Calculated properties

Within r²SCAN, Si3 Y2 Zn2 in Cmcm is found to have a mean Bader effective charge Q_B of Y of 1.59 e, a mean Bader effective charge Q_B of Zn of -0.15 e and a mean Bader effective charge Q_B of Si of -0.96 e.
Ag1 Ba1 In1 Sn2 in I4mm was studied in r²SCAN, where its mean Bader effective charge Q_B of Ba equals 1.28 e, its mean Bader effective charge Q_B of Ag equals -0.55 e, its mean Bader effective charge Q_B of In equals -0.16 e and its mean Bader effective charge Q_B of Sn equals -0.29 e.
Within r²SCAN, Ba1 Ga1 Mg2 Si1 in I4mm is found to have a mean Bader effective charge Q_B of Ba of 1.19 e, a mean Bader effective charge Q_B of Mg of 1.41 e, a mean Bader effective charge Q_B of Ga of -1.87 e and a mean Bader effective charge Q_B of Si of -2.13 e.
Cl8 Co2 Rh1 in C2/m was studied in r2SCAN+U+rVV10, where its mean Bader effective charge Q_B of Co equals 1.26 e, its mean Bader effective charge Q_B of Rh equals 1.13 e and its mean Bader effective charge Q_B of Cl equals -0.46 e.